Simulation summary

When La3SbSe2 (P-3m1, no. 164) is calculated with r2SCAN+rVV10, the ρλ product along the least favorable axis is 27.6 ×10⁻¹⁶ Ω m².